{"formula": "Sc5Sn3P", "sg": "P6_3/mcm, #193", "xc": "HSE06", "sizes of the largest moments within atomic spheres (Sc) [μB]": 0.21}